DFT results

The band of the C-H stretch of CH3 bonded to Si and W (the lower in wavenumber of 2 such; 2 modes per cell) at the reacting site after the step SiMe3(NMe2) → SiMe3* + NMe2* on pristine W(110) (slab model with a cell area of 1.1 nm²) was studied in r2SCAN+rVV10 (remark: such values missed their lab check in r2SCAN+rVV10; the product may have lower forms), where its intensity-weighted harmonic frequency ΣI_iω_i/ΣI_i equals 2578 cm^-1, its anharmonic frequency (Morse estimate) equals 2446 cm^-1 and its harmonic frequency of the deuterated isotopologue (D replacing H) equals 1884 cm^-1.
Within rev-vdW-DF2, the band of the Si-N stretch of NH bonded to two Si (mixed with the Si-N stretch of NH2 bonded to Si; one mode per cell) at the reacting site before the step N-H* + Hf(NMe2)4 → N-Hf(NMe2)3* + HNMe2 on amorphous Si3N4 with 4.3 NH2 and 4.3 NH per nm² (1.2 nm² cell) (remark: such values missed their lab check in r2SCAN+rVV10; one small patch, and a learned potential made the glass) is found to have a harmonic frequency ω of 877 cm^-1.
The band of the C-C stretch of CH3 bonded to C (mixed with the rock of CH3 bonded to C; the higher in wavenumber of 2 such; 2 modes per cell) at the reacting site after the step O-H* + Hf(OEt)4 → O-Hf(OEt)3* + EtOH on SiO₂(101) (α-cristobalite, 4.9 single silanols/nm²) (slab model with a cell area of 1.6 nm²) was studied in DFT (PBEsol) (remark: such values missed their lab check in r2SCAN+rVV10; the product may have lower forms), where its intensity-weighted harmonic frequency ΣI_iω_i/ΣI_i equals 1072 cm^-1.
The band of the Hf-O stretch of OH bonded to Hf and Zn (one mode per cell) at the reacting site after the step O-H* + HfCl4 → O-HfCl3* + HCl on hydroxylated wurtzite ZnO(0001), with 5.6 bridging OH per nm² (1.1 nm² cell) was studied in rev-vdW-DF2 (remark: such values missed their lab check in r2SCAN+rVV10; the slab has an unscreened polarization field; the product may have lower forms), where its harmonic frequency ω equals 627 cm^-1.
The complex formed by Al-site Mg and interstitial H (Mg(Al)–Hᵢ) in AlN (charge 0, Cs symmetry, local vibrational mode: the highest of 3, mainly a stretch of N-H) was studied in HSE06 at r2SCAN's lattice, where its harmonic frequency ω equals 3280 cm^-1.
The band of the antisymmetric deformation of CH3 bonded to Al (2 modes per cell) at the reacting site after the step AlMe2(OiPr) → AlMe(OiPr)* + Me* on pristine Ru(0001) (slab model with a cell area of 1.0 nm²) was studied in r2SCAN+rVV10 (remark: such values missed their lab check in r2SCAN+rVV10; the product may have lower forms), where its intensity-weighted harmonic frequency ΣI_iω_i/ΣI_i equals 1428 cm^-1 and its harmonic frequency of the deuterated isotopologue (D replacing H) equals 1032 cm^-1.
The band of the B-H stretch of BH bonded to B and Si (one mode per cell) at the reacting site after the step Si-H* + B2H6 → Si-B2H5* + H2 on Si(100)-(2×1), with one H on each dimer atom (1.2 nm² cell) was studied in DFT (PBEsol) (remark: the product may have lower forms), where its harmonic frequency ω equals 2555 cm^-1.
Within DFT (r2SCAN), the complex formed by a vacancy on the Te sublattice and interstitial H (V(Te)–Hᵢ) in ZnTe (charge +1, C2v symmetry, further mode above the host's phonon bands: the only one, largest on a Zn with 3 Te as neighbours) is found to have a harmonic frequency ω of 219 cm^-1.
Within HSE06 at r2SCAN's lattice, the complex formed by an O self-interstitial and an O self-interstitial (Oᵢ–Oᵢ) in polar orthorhombic HfO₂ [Pca2₁] (charge 0, at a 3-fold site of O, C1 symmetry, local vibrational mode: the 2nd highest of 2, mainly a stretch of O-O) (remark: its lab check passed, but had no case like this) is found to have a harmonic frequency ω of 1040 cm^-1.
Ti on Mg's site next to interstitial H in MgO [Fm-3m] (charge +1, C3v symmetry, local vibrational mode: the highest of 2, mainly a stretch of Ti-H) was studied in HSE06 at r2SCAN's lattice, where its harmonic frequency ω equals 2174 cm^-1.
The band of the symmetric Si-C stretch of CH3 bonded to Si (one mode per cell) at the reacting site after the step O-H* + SiMe3(NMe2) → O-SiMe3* + HNMe2 on hydroxylated α-Al₂O₃(11̄02) with terminal and bridging OH densities of 4.1 and 4.1 nm⁻² (slab model with a cell area of 1.2 nm²) was studied in r2SCAN+rVV10 (remark: such values missed their lab check in r2SCAN+rVV10; the product may have lower forms), where its harmonic frequency ω equals 634 cm^-1.
The complex formed by In-site Be and a P-on-In antisite (BeIn–PIn) in InP (charge 0, Cs symmetry, local vibrational mode: the 12th highest of 13 found about its light atoms, in a phonon gap) was studied in DFT (r2SCAN) (remark: its lab check passed, but had no case like this; further local modes may be missing), where its harmonic frequency ω equals 197 cm^-1.
Within DFT (PBEsol), the band of the torsion of OH bonded to Ga (the highest in wavenumber of 3 such; one mode per cell) at the reacting site after the step O-H* + MoO2Cl2 → O-MoO2Cl* + HCl on (110) surface of GaAs with one OH group bonded to each outermost gallium and one hydrogen atom to each outermost arsenic (slab model with a cell area of 1.4 nm²) (remark: the product may have lower forms) is found to have a harmonic frequency ω of 541 cm^-1.
Within rev-vdW-DF2, the band of the bend of NH bonded to C and two Co (mixed with the bend of CH bonded to two C; C-C stretch of CH bonded to two C; the 2nd highest in wavenumber of 3 such; one mode per cell) at the reacting site after the step aniline → NHPh* + H* (aniline dissociates at a bond to H) on pristine Co(0001) (slab model with a cell area of 0.8 nm²) (remark: such values missed their lab check in r2SCAN+rVV10; the product may have lower forms) is found to have a harmonic frequency ω of 752 cm^-1.
C on Si's site next to F on C's site in 4H-SiC [P63mc] (4H polytype, charge +2, Cs symmetry, local vibrational mode: the 3rd highest of 3, mostly of atoms other than the defect's C and F, in a phonon gap) was studied in HSE06 at r2SCAN's lattice (remark: its lab check passed, but had no case like this), where its harmonic frequency ω equals 693 cm^-1.
Within rev-vdW-DF2, the band of the Si-H stretch of SiH bonded to three Ge (one mode per cell) at the reacting site before the step H* + H* → H2(g) (at neighbouring atoms of two dimers in one row (Si-H and Si-H)) on otherwise clean Si0.25Ge0.75(001)-2×1 (slab model with a cell area of 2.5 nm²) is found to have a harmonic frequency ω of 2050 cm^-1.
The band of the Si-O stretch of O bonded to Ga and Si (mixed with the Ga-O stretch of O bonded to Ga and Si; one mode per cell) at the reacting site after the step O-H* + SiH3(NiPr2) → O-SiH3* + HNiPr2 on a-InGaZnO₄ surface at a coverage of 6.9 OH/nm² (slab model with a cell area of 1.2 nm²) was studied in r2SCAN+rVV10 (remark: such values missed their lab check in r2SCAN+rVV10; one small patch, and a learned potential made the glass; the product may have lower forms), where its harmonic frequency ω equals 1019 cm^-1 and its harmonic frequency of the deuterated isotopologue (D replacing H) equals 1008 cm^-1.
The band of the S-H stretch of weakly hydrogen-bonded SH2 bonded to Zn (the 2nd highest in wavenumber of 4 such; one mode per cell) on H₂S-covered zinc-blende ZnS(110) (one molecule per topmost Zn, degree of dissociation into SH and H equal to 1/3) (slab model with a cell area of 1.2 nm²) was studied in DFT (PBEsol), where its harmonic frequency ω equals 2273 cm^-1.
The complex formed by O-site C and O-site C (CO–CO) in HfZrO₄ [Pc] (polar orthorhombic phase, Hf and Zr in alternate (001) planes, charge +4, at a 4-fold site of O, C1 symmetry, local vibrational mode: the 4th highest of 4) was studied in DFT (r2SCAN) (remark: its lab check passed, but had no case like this; the structure may be metastable in r2SCAN; may lie within the host's longitudinal optical band), where its harmonic frequency ω equals 828 cm^-1 and its harmonic frequency with both ¹²C atoms of the defect replaced by ¹³C equals 814 cm^-1.
Within DFT (PBEsol), the complex formed by N at a substitutional site and interstitial O (N(Ge)–Oᵢ) in Ge (at the measured lattice, charge +1, Cs symmetry, local vibrational mode: the 2nd highest of 5) is found to have a harmonic vibrational frequency (64-site supercell, single k-point) of 503 cm^-1.
The band of the Hf-Cl stretch of Cl bonded to Hf (one mode per cell) at the reacting site after the step HfCl4 → HfCl3* + Cl* on pristine Rh(111) (slab model with a cell area of 1.0 nm²) was studied in DFT (PBEsol) (remark: such values missed their lab check in r2SCAN+rVV10; the product may have lower forms), where its harmonic frequency ω equals 367 cm^-1.
The complex formed by Ga-site Al and Ga-site Si (AlGa–SiGa) in GaN (charge +1, Cs symmetry, local vibrational mode: the 3rd highest of 9 found about its light atoms, mainly a stretch of N-Si) was studied in PBEsol at r2SCAN's lattice (remark: further local modes may be missing; may lie within the host's longitudinal optical band), where its harmonic frequency ω equals 752 cm^-1.
Within r2SCAN+rVV10, the band of the rock of CH3 bonded to Si (the highest in wavenumber of 3 such; 3 modes per cell) at the reacting site after the step SiMe3(NMe2) → SiMe3* + NMe2* on pristine Al(111) (slab model with a cell area of 1.1 nm²) (remark: such values missed their lab check in r2SCAN+rVV10; the product may have lower forms) is found to have an intensity-weighted harmonic frequency ΣI_iω_i/ΣI_i of 824 cm^-1 and a harmonic frequency of the deuterated isotopologue (D replacing H) of 675 cm^-1.
Within r2SCAN+rVV10, a gain peak (mostly the umbrella of CH3 bonded to three Mo) in the infrared difference spectrum (after less before, reacting groups only, field normal to the surface, 20 cm-1 line width) of the step Pt(MeCp)Me3 → Pt(MeCp)Me2* + Me* on pristine Mo(110) (slab model with a cell area of 1.1 nm²) (remark: such values missed their lab check in r2SCAN+rVV10; other bonds also changed, which the equation doesn't show; the product may have lower forms) is found to have a harmonic frequency ω of 1292 cm^-1.
The band of the O-H stretch of OH bonded to three Ti (one mode per cell) at the reacting site before the step O-H* + SiMe3(NMe2) → O-SiMe3* + HNMe2 on TiN(111) capped by a complete O layer occupying the sites the next N layer would take, one O in three bearing H (slab model with a cell area of 0.9 nm²) was studied in r2SCAN+rVV10 (remark: such values missed their lab check in r2SCAN+rVV10; an idealized termination), where its harmonic frequency ω equals 3777 cm^-1, its anharmonic frequency (Morse estimate) equals 3584 cm^-1 and its harmonic frequency of the deuterated isotopologue (D replacing H) equals 2750 cm^-1.
Within HSE06 at r2SCAN's lattice, the complex formed by La-site Zr and interstitial H (Zr(La)–Hᵢ) in hexagonal La₂O₃ [P3̄m1] (charge 0, C1 but nearly Cs symmetry, local vibrational mode: the 3rd highest of 5) (remark: the structure may be metastable in r2SCAN) is found to have a harmonic vibrational frequency (70-site supercell, single k-point) of 836 cm^-1.
Within RPBE at r2SCAN's lattice, the complex formed by Sb-site Si and a vacancy on the Sb sublattice (SiSb–VSb) in GaSb (charge 0, C1 symmetry, local vibrational mode: the highest of 3) is found to have a harmonic vibrational frequency (64-site supercell, single k-point) of 375 cm^-1.